La₆P₅ (C2/m) by r2SCAN+rVV10 => plasma frequency ωp 2.65 eV, √⟨v_F²⟩ 4.47 ×10⁵ m/s, product of electrical resistivity ρ and carrier mean free path λ 32.6 ×10⁻¹⁶ Ω m², min. plasma freq. 2.42 eV, largest principal plasma frequency 2.81 eV, ρ0λ along the best axis 29.0 ×10⁻¹⁶ Ω m²
LiGdPt₄ (F4̄3m) by DFT-r2SCAN => plasma frequency ωp 4.86 eV, √⟨v_F²⟩ 4.60 ×10⁵ m/s, product of electrical resistivity ρ and carrier mean free path λ 11.0 ×10⁻¹⁶ Ω m², spin polarisation of the current 14 %
Sr2InSbP (P21/m) by r2SCAN+rVV10 => plasma frequency ωp 1.94 eV, √⟨v_F²⟩ 3.33 ×10⁵ m/s, product of electrical resistivity ρ and carrier mean free path λ 46.8 ×10⁻¹⁶ Ω m², min. plasma freq. 1.56 eV, largest principal plasma frequency 2.23 eV, ρ0λ along the best axis 35.3 ×10⁻¹⁶ Ω m²
Y3Cu11 (Immm) by DFT-r2SCAN => plasma frequency ωp 4.15 eV, √⟨v_F²⟩ 4.57 ×10⁵ m/s, product of electrical resistivity ρ and carrier mean free path λ 14.4 ×10⁻¹⁶ Ω m², min. plasma freq. 3.46 eV, largest principal plasma frequency 5.27 eV, ρ0λ along the best axis 9.55 ×10⁻¹⁶ Ω m²
C14 TbMg₂ by DFT-r2SCAN => plasma frequency ωp 3.11 eV, √⟨v_F²⟩ 3.19 ×10⁵ m/s, product of electrical resistivity ρ and carrier mean free path λ 17.3 ×10⁻¹⁶ Ω m², min. plasma freq. 2.86 eV, largest principal plasma frequency 3.23 eV, ρ0λ along the best axis 16.2 ×10⁻¹⁶ Ω m²
La3Ga8Al3 (Immm) by DFT-r2SCAN => plasma frequency ωp 3.77 eV, √⟨v_F²⟩ 6.45 ×10⁵ m/s, product of electrical resistivity ρ and carrier mean free path λ 24.1 ×10⁻¹⁶ Ω m², min. plasma freq. 3.36 eV, largest principal plasma frequency 4.13 eV, ρ0λ along the best axis 21.5 ×10⁻¹⁶ Ω m²
Pd₄Cu₃In (P4/mmm) by DFT-r2SCAN => plasma frequency ωp 5.87 eV, √⟨v_F²⟩ 8.69 ×10⁵ m/s, product of electrical resistivity ρ and carrier mean free path λ 12.7 ×10⁻¹⁶ Ω m², min. plasma freq. 5.62 eV, largest principal plasma frequency 6.36 eV, ρ0λ along the best axis 10.4 ×10⁻¹⁶ Ω m²
Hf₂NiPd₃ (P4mm) by DFT-r2SCAN => plasma frequency ωp 4.36 eV, √⟨v_F²⟩ 4.27 ×10⁵ m/s, product of electrical resistivity ρ and carrier mean free path λ 12.1 ×10⁻¹⁶ Ω m², min. plasma freq. 3.32 eV, largest principal plasma frequency 4.80 eV, ρ0λ along the best axis 10.3 ×10⁻¹⁶ Ω m²
ZrTiNi₂ (R3̄m) by DFT-r2SCAN => plasma frequency ωp 2.86 eV, √⟨v_F²⟩ 2.93 ×10⁵ m/s, product of electrical resistivity ρ and carrier mean free path λ 19.3 ×10⁻¹⁶ Ω m², min. plasma freq. 2.69 eV, largest principal plasma frequency 2.94 eV, ρ0λ along the best axis 18.7 ×10⁻¹⁶ Ω m²
Ba₂ZnBi₅ (I4mm) by r2SCAN+rVV10 => plasma frequency ωp 4.50 eV, √⟨v_F²⟩ 7.80 ×10⁵ m/s, product of electrical resistivity ρ and carrier mean free path λ 20.5 ×10⁻¹⁶ Ω m², min. plasma freq. 3.46 eV, largest principal plasma frequency 4.93 eV, ρ0λ along the best axis 17.7 ×10⁻¹⁶ Ω m²
Ba2Al3Ge (Pmm2) by DFT-r2SCAN => plasma frequency ωp 2.43 eV, √⟨v_F²⟩ 3.69 ×10⁵ m/s, product of electrical resistivity ρ and carrier mean free path λ 31.6 ×10⁻¹⁶ Ω m², min. plasma freq. 2.20 eV, largest principal plasma frequency 2.54 eV, ρ0λ along the best axis 28.8 ×10⁻¹⁶ Ω m²
NbNiRhCu (I4̄m2) by DFT-r2SCAN => plasma frequency ωp 4.67 eV, √⟨v_F²⟩ 4.85 ×10⁵ m/s, product of electrical resistivity ρ and carrier mean free path λ 11.2 ×10⁻¹⁶ Ω m², min. plasma freq. 4.27 eV, largest principal plasma frequency 5.38 eV, ρ0λ along the best axis 8.58 ×10⁻¹⁶ Ω m²
La₃Cu₈Zn (P3m1) by DFT-r2SCAN => plasma frequency ωp 2.85 eV, √⟨v_F²⟩ 2.99 ×10⁵ m/s, product of electrical resistivity ρ and carrier mean free path λ 19.1 ×10⁻¹⁶ Ω m², min. plasma freq. 2.13 eV, largest principal plasma frequency 3.15 eV, ρ0λ along the best axis 15.9 ×10⁻¹⁶ Ω m²
Co₃Al₃Si (R3̄m) by DFT-r2SCAN => plasma frequency ωp 5.45 eV, √⟨v_F²⟩ 6.28 ×10⁵ m/s, product of electrical resistivity ρ and carrier mean free path λ 10.7 ×10⁻¹⁶ Ω m², min. plasma freq. 5.37 eV, largest principal plasma frequency 5.49 eV, ρ0λ along the best axis 10.6 ×10⁻¹⁶ Ω m²
Ba2AuGa3Ge4 (P-4m2) by DFT-r2SCAN => plasma frequency ωp 4.62 eV, √⟨v_F²⟩ 7.37 ×10⁵ m/s, product of electrical resistivity ρ and carrier mean free path λ 19.8 ×10⁻¹⁶ Ω m², min. plasma freq. 1.49 eV, largest principal plasma frequency 5.55 eV, ρ0λ along the best axis 14.1 ×10⁻¹⁶ Ω m²
SrAgAl4 (Cmcm) by DFT-r2SCAN => plasma frequency ωp 4.26 eV, √⟨v_F²⟩ 7.84 ×10⁵ m/s, product of electrical resistivity ρ and carrier mean free path λ 22.9 ×10⁻¹⁶ Ω m², min. plasma freq. 3.44 eV, largest principal plasma frequency 5.35 eV, ρ0λ along the best axis 15.5 ×10⁻¹⁶ Ω m²
Sc₄BSe₃ (Cmmm) by DFT-r2SCAN => plasma frequency ωp 3.33 eV, √⟨v_F²⟩ 5.41 ×10⁵ m/s, product of electrical resistivity ρ and carrier mean free path λ 24.6 ×10⁻¹⁶ Ω m², min. plasma freq. 2.97 eV, largest principal plasma frequency 3.61 eV, ρ0λ along the best axis 22.5 ×10⁻¹⁶ Ω m²
LiSr3In2 (P-3m1) by DFT-r2SCAN => plasma frequency ωp 2.27 eV, √⟨v_F²⟩ 3.66 ×10⁵ m/s, product of electrical resistivity ρ and carrier mean free path λ 38.1 ×10⁻¹⁶ Ω m², min. plasma freq. 2.18 eV, largest principal plasma frequency 2.32 eV, ρ0λ along the best axis 36.2 ×10⁻¹⁶ Ω m²
BaPtSi (P2₁/c) by DFT-r2SCAN => plasma frequency ωp 2.22 eV, √⟨v_F²⟩ 3.62 ×10⁵ m/s, product of electrical resistivity ρ and carrier mean free path λ 38.4 ×10⁻¹⁶ Ω m², min. plasma freq. 1.77 eV, largest principal plasma frequency 2.52 eV, ρ0λ along the best axis 31.2 ×10⁻¹⁶ Ω m²
Mg5InSn4 (P4/mmm) by DFT-r2SCAN => plasma frequency ωp 9.66 eV, √⟨v_F²⟩ 14.2 ×10⁵ m/s, product of electrical resistivity ρ and carrier mean free path λ 7.67 ×10⁻¹⁶ Ω m², min. plasma freq. 9.10 eV, largest principal plasma frequency 9.94 eV, ρ0λ along the best axis 7.21 ×10⁻¹⁶ Ω m²
Y₃Rh₇Cu₂ (R3̄m) by DFT-r2SCAN => plasma frequency ωp 3.09 eV, √⟨v_F²⟩ 3.21 ×10⁵ m/s, product of electrical resistivity ρ and carrier mean free path λ 18.2 ×10⁻¹⁶ Ω m², min. plasma freq. 1.74 eV, largest principal plasma frequency 3.57 eV, ρ0λ along the best axis 14.0 ×10⁻¹⁶ Ω m²
ScTa3Ru4 (Pmmm) by DFT-r2SCAN => plasma frequency ωp 4.31 eV, √⟨v_F²⟩ 3.75 ×10⁵ m/s, product of electrical resistivity ρ and carrier mean free path λ 11.6 ×10⁻¹⁶ Ω m², min. plasma freq. 3.44 eV, largest principal plasma frequency 4.84 eV, ρ0λ along the best axis 9.56 ×10⁻¹⁶ Ω m²
Ta₁₄NbRh (Cmmm) by DFT-r2SCAN => plasma frequency ωp 5.18 eV, √⟨v_F²⟩ 4.29 ×10⁵ m/s, product of electrical resistivity ρ and carrier mean free path λ 8.41 ×10⁻¹⁶ Ω m², min. plasma freq. 4.01 eV, largest principal plasma frequency 6.54 eV, ρ0λ along the best axis 5.45 ×10⁻¹⁶ Ω m²
Mg2Sb (I4/mmm) by DFT-r2SCAN => plasma frequency ωp 3.13 eV, √⟨v_F²⟩ 6.62 ×10⁵ m/s, product of electrical resistivity ρ and carrier mean free path λ 34.8 ×10⁻¹⁶ Ω m², min. plasma freq. 2.50 eV, largest principal plasma frequency 3.40 eV, ρ0λ along the best axis 30.9 ×10⁻¹⁶ Ω m²